We ran r2SCAN meta-GGA on Hf2GeAs3 (P-4m2) and found that its volumetric mass density is 9.74 g/cc, its decomposition energy ΔEd (compound minus competing phases) is 20 meV per atom, its cohesive energy Ec is 4.99 eV per atom and its total DOS at the Fermi energy is 0.31 per eV per atom. When hexagonal K3Bi (P63/mmc) is calculated with r²SCAN+rVV10, the volumetric mass density is 3.07 g/cc, the decomposition energy ΔEd (compound minus competing phases) is -112 meV per atom and the cohesive energy Ec is 1.84 eV per atom. When it is measured, the density is 2.98 g/cm³ (hexagonal, calculated density). When LaInSb2 (I41/amd) is calculated with r2SCAN meta-GGA, the volumetric mass density is 6.52 g/cc, the decomposition energy ΔEd (compound minus competing phases) is 69 meV per atom, the cohesive energy Ec is 3.68 eV per atom and the total DOS at the Fermi energy is 0.22 per eV per atom. When BaMg2Se2S (Cmc21) is calculated with r2SCAN meta-GGA, the volumetric mass density is 3.46 g/cc, the decomposition energy ΔEd (compound minus competing phases) is 110 meV per atom and the cohesive energy Ec is 3.98 eV per atom. We ran r2SCAN meta-GGA on MgTa3H8 (Pm-3m) and found that its volumetric mass density is 10.26 g/cc, its decomposition energy ΔEd (compound minus competing phases) is 107 meV per atom, its cohesive energy Ec is 3.77 eV per atom and its total DOS at the Fermi energy is 0.52 per eV per atom. When tantalum pentaiodide (Pnma) is calculated with rev-vdW-DF2, the volumetric mass density is 5.89 g/cc and the decomposition energy ΔEd (compound minus competing phases) is -77 meV per atom. When it is measured, the density is 5.8 g/cm³ (orthorhombic). We ran r²SCAN+rVV10 on Ac2SnTe4Se3 (P21/m) and found that its volumetric mass density is 7.12 g/cc, its decomposition energy ΔEd (compound minus competing phases) is 10 meV per atom, its cohesive energy Ec is 4.19 eV per atom and its total DOS at the Fermi energy is 0.17 per eV per atom. We ran r2SCAN meta-GGA on Tl2O3 (Pbcn) and found that its volumetric mass density is 10.83 g/cc, its decomposition energy ΔEd (compound minus competing phases) is 29 meV per atom, its cohesive energy Ec is 3.29 eV per atom and its total DOS at the Fermi energy is 0.06 per eV per atom. In the lab, Tl2O3 (Ia-3) shows a density of 10.2 g/cm³ and a cohesive energy of 3.12 eV per atom (heats of formation).